Calculated properties

the gas-phase reaction AsH2Et → AsH3 + C2H4; PBE0-D3(BJ); magnitude of the transition state's imaginary frequency: 1111 cm-1; C-H distance in the transition state (breaking bond): 1.353 Å; As-C distance in the transition state (breaking bond): 2.687 Å; As-H distance in the transition state (forming bond): 1.798 Å
BSG dielectric containing four boron atoms per 15 silicon atoms (represented by Si30B8O72), reaction Si-O + HF → Si-F + H-O of one molecule with one Si-O bond, single 1.63 Å bond picked for low TS energy, attacked Si 4-fold coordinated by O, leaving O 2-fold coordinated by Si, bond angle at that O 133°; r²SCAN+rVV10 (remark: the glass is a bond-switching model); zero-point correction to the energy of the molecule beside the bond before it reacts (relative to the free gas and the empty glass): 0.07 eV; zero-point correction to the transition-state energy (relative to the free gas and the empty glass): 0.00 eV; zero-point correction to the reaction energy (from the free gas and the empty glass): 0.10 eV
shorted PbTiO3 FeCAP (P4mm phase, (001) orientation) with RuO2-terminated SrRuO3(001) on both sides, 25 cation planes thick, ending in PbO, cubic perovskite SrRuO3 strained to fit the film, abrupt single-domain model, at the interface that the polarization points away from; r²SCAN+rVV10 (remark: not checked against measurements); distance from the film's outermost cations to the electrode's first plane: 2.36 Å; buckling of the electrode's first plane: 0.12 Å; Bader charge of the nearer half of the electrode: 0.30 e/nm²; mean Bader charge of the film's outermost O: -1.07 e; greatest height of the film's O beyond its outermost cations: 0.36 Å
GaInZnO4 [R3m, No. 160], Ir substituting for Zn (IrZn); HSE06 (remark: a further charge may be stable); highest stable charge: 3 e; lowest stable charge: 0.00 e
isolated Ni adatom on H-terminated Si(100)-(2×1) (one H per dimer atom); transition-state theory on HSE06//r²SCAN+rVV10 with r²SCAN+rVV10's prefactor (remark: the same calculation in r2SCAN+rVV10 missed its lab check on barriers; the adatom is metastable, as it's lower once it enters or rearranges the surface; it lies within the top layers, so is no ordinary adatom); rate per path of hopping in the second easiest direction (25 °C): 7e-13 s⁻¹; rate per path of hopping in the second easiest direction (100 °C): 7.3e-08 s⁻¹; rate per path of hopping in the second easiest direction (250 °C): 0.038 s⁻¹; rate per path of hopping in the second easiest direction (400 °C): 57 s⁻¹
isolated neutral Ne–Sr atom pair, lowest state found, φ defined by V(r) = (Z_1Z_2e²/4πε_0r)φ(r); scalar-relativistic r²SCAN (remark: not checked against measurements); screening function (1.1 Å apart): 0.00943; screening function (1.2 Å apart): 0.00711; screening function (1.3 Å apart): 0.00531; screening function (1.4 Å apart): 0.00391; screening function (1.5 Å apart): 0.00283; screening function (1.6 Å apart): 0.00203
Zn/Hf co-substituted wurtzite Al0.75Sc0.25N with cation-site fractions of 8.33% Zn and 8.33% Hf, stress-free, Al28Sc12Hf4Zn4N48 SQS supercell, one configuration; r²SCAN+rVV10 (remark: this method missed its lab check); electromechanical coupling kt²: 20.6 %
gas-phase reaction cyclo[C(CH2CH3)CH2CH2CHCHCH] → cyclo[C(CH2)CH2CH2CHCHCH] + CH3; optB88-vdW//PBE0-D3(BJ); reaction enthalpy at 298 K: 263.0 kJ/mol
a single Co adatom on one layer of pseudomorphic Ni on Cu(100); transition-state theory on RPBE with PBEsol's prefactor (remark: not checked against measurements; the added element's arrangement is assumed; the prefactor is assumed, and may be tenfold off); rate per path of exchange with a surface atom (25 °C): 1.2e+06 s⁻¹; rate per path of exchange with a surface atom (100 °C): 2.5e+07 s⁻¹; rate per path of exchange with a surface atom (250 °C): 8e+08 s⁻¹; rate per path of exchange with a surface atom (400 °C): 5.4e+09 s⁻¹
H-covered Mo(110) at a coverage of 28.6 H atoms/nm², starting from the clean surface, periodic surface cell, 0.84 nm² in area; r²SCAN+rVV10 (remark: a rebuilt layer, which a real surface needn't reach); number of broken back bonds in the cell: 4
Ga9Pd2Lu3 [Immm, No. 71], crystal structure from r²SCAN, cell edges a, b, c in order of increasing length; PBEsol + Boltzmann transport with a constant relaxation time (remark: the same calculation in r2SCAN missed its lab check on Hall coefficients for a constant mean free path; a component's sign depends on the scattering that is assumed); ordinary weak-field Hall coefficient at 295 K (negative if electron-like) (field along a): 4.77 ×10⁻¹⁰ m³/C; ordinary weak-field Hall coefficient at 295 K (negative if electron-like) (field along b): 1.69 ×10⁻¹⁰ m³/C; ordinary weak-field Hall coefficient at 295 K (negative if electron-like) (field along c): 6.61 ×10⁻¹⁰ m³/C; ordinary weak-field Hall coefficient at 295 K (negative if electron-like) (averaged over directions): 4.36 ×10⁻¹⁰ m³/C
polar orthorhombic (Pca21) HfO2 with Cr on 6.25% of the cation sites and compensating vacancies on 1.56% of the O sites, stress-free, Hf30Cr2O63 SQS supercell, one configuration; r²SCAN+rVV10; mean static permittivity (at fixed strain): 20.4; static permittivity along the long axis a (at fixed strain): 18.4; static permittivity along b (at fixed strain): 21.9; static permittivity along the polar axis c (at fixed strain): 20.9
substitutional I at a site 4.2 Å below the Ru(0001) surface; BEEF-vdW on rescaled rev-vdW-DF2 geometries (remark: the same calculation in rev-vdW-DF2 missed its lab check on pure metals); substitution energy (I taken from gaseous HI minus ½ H2, Ru returned to solid Ru): 3.65 eV
monoclinic ZrO2(010) sandwiched between TiN(001) electrodes with an excess of 5.5 O atoms/nm², added O atom (bonded to 1 Ti at 1.76 Å and 1 Zr at 2.00 Å with an angle of 135°; 1.8 Å into the monoclinic ZrO2(010) from the electrode's outer plane) at interstitial O (1.8 Å into the monoclinic ZrO2(010) from the electrode's outer plane) in a stack; r2SCAN (remark: one small model of the interface; includes a wider rearrangement of the stack); Bader charge of O (ground state): -1.11 e; gain of electrons on the atom with a core hole (in the bands within about 1 eV of the Fermi level): 0.00
C2H2(a) → 2 CH(a) over Rh(211); harmonic transition-state theory on optB88-vdW//rev-vdW-DF2 (remark: the same calculation in rev-vdW-DF2 missed its lab check on barriers; a much lower path may exist); log10 of the forward rate constant in s⁻¹ (200 °C): 0.6; log10 of the forward rate constant in s⁻¹ (300 °C): 2.8; log10 of the forward rate constant in s⁻¹ (400 °C): 4.3; log10 of the backward rate constant in s⁻¹ (300 °C, per site at unit coverages): 0.4; log10 of the reaction probability per collision from the gas (300 °C): 0.0
tetragonal perovskite TiPbO3, P interstitial defect (P_i); DD-RSH-CAM; distance from the P atom to its nearest neighbour, O (charge +5): 1.61 Å; distance from the P atom to its nearest neighbour, O (charge +3): 1.67 Å; distance from the P atom to its nearest neighbour, O (charge +2): 1.67 Å; distance from the P atom to its nearest neighbour, O (charge -1): 1.63 Å
densified a-SiO2, one Cl2 molecule, at one supercell's bottleneck, ringed by 8 Si and 8 O atoms and centred 2.12 Å from the nearest atom of the empty host, with a closest Cl–O contact of 2.65 Å; r²SCAN+rVV10 (remark: not checked against measurements; the glass is a bond-switching model; for the intact gas, which may also react with the glass; a lower path may be missing); barrier to permeation (highest point of the easiest path through the glass, relative to the free gas): 3.58 eV; barrier to diffusion (highest point of the easiest path through the glass, relative to the lowest site): 3.28 eV; zero-point correction to the barrier to permeation: 0.06 eV
one Rh atom on free-standing monolayer 1H-MoSe2 with one Se vacancy in the upper face; HSE06+rVV10 on r²SCAN+rVV10 geometries (remark: the same calculation in r2SCAN+rVV10 missed its lab check); binding energy (at its deepest site, against the free atom, positive if bound): 4.61 eV; energy relative to the free atom (at the transition state for passing through): -1.20 eV; energy relative to an adatom on the pristine sheet (at its deepest site): -2.18 eV; energy relative to an adatom on the pristine sheet (at the transition state for passing through): 1.22 eV
clean W(100), one impact of a neutral 8 eV He atom, normal incidence, impact parameters 1.36 Å to top-layer W and 1.23 Å to W at depth 1.5 Å, slab at 0 K, depth measured from the topmost host atom, positive inward; r²SCAN molecular dynamics (remark: one trajectory, not a mean); kinetic energy of the projectile (at 0.7 fs): 7.97 eV; kinetic energy of the projectile (at 4 fs): 7.88 eV; kinetic energy of the projectile (at 7.3 fs): 7.63 eV; kinetic energy of the projectile (at 10.8 fs): 6.91 eV; kinetic energy of the projectile (at 14.6 fs): 4.73 eV; kinetic energy of the projectile (at 19.1 fs): 3.99 eV
polar orthorhombic (Pca21) Hf0.75Zr0.25O2 with La on 6.25% of the cation sites and compensating vacancies on 1.56% of the O sites, σ = 0, Hf23Zr7La2O63 SQS (one configuration), monodomain, direction 1 = longest axis, direction 3 = +P defined from the fluorite structure; r²SCAN+rVV10 (remark: not checked against measurements); elastic constant C11: 365 GPa; elastic constant C22: 371 GPa; elastic constant C33: 371 GPa; elastic constant C23: 126 GPa; elastic constant C13: 113 GPa; elastic constant C12: 142 GPa
aqueous cleavage of the Zn-O bond of Zn(OH)(H2O)2-OIn(OH)2(H2O) (a cluster model of an oxide of In, Ga, Zn or Sn, such as IGZO or ITO) by oxalic acid, 3 additional explicit H₂O, etchant at 1 mol L⁻¹, path starting with binding of the new group at the metal center; PBE0-D3(BJ)/SMD//B3LYP-D4 (remark: this method missed its lab check; the vibrations don't confirm a saddle; includes the metal's uptake of water; the metal may hold too few waters; forms with a further bridge, which can be much lower, were left out); Gibbs energy of the second transition state relative to the separated reactants (Zn-O forms, 25 °C): -69.4 kJ/mol
B-Ta2O5, Ca substituting for Ta (CaTa); HSE06 (remark: a charge may not be stable); zero phonon line (electron capture at charge -2): 3.22 eV; relaxation energy (electron capture at charge -2): 1.80 eV; mean phonon energy (electron capture at charge -2): 56 meV; lower bound on the Huang Rhys factor (electron capture at charge -2): 32.4; classical barrier to nonradiative capture (electron capture at charge -2): 0.28 eV; emission peak if radiative (electron capture at charge -2): 1.42 eV
tetragonal (P42/nmc) phase of ZrO2 doped with Ca on 6.25% of cation sites, with 3.12% of the O sites vacant for charge compensation, ε_xx = ε_yy = -2% referred to the polar phase's (001) plane, this phase's own lowest-energy orientation, one SQS realization, Zr30Ca2O62; r2SCAN (remark: not checked against measurements); shortest edge of the pseudocubic cell: 4.999 Å; middle edge of the pseudocubic cell: 5.134 Å; longest edge of the pseudocubic cell: 5.227 Å
the gas-phase dissociation CF3CH2OCF2CHF2 → CHF2CF2OCH2 + CF3, parent molecule: 1,1,2,2-tetrafluoroethyl 2,2,2-trifluoroethyl ether; B2GP-PLYP-D3(BJ)//ωB97X-D3(BJ) (remark: not checked against measurements); bond dissociation energy at 0 K: 3.97 eV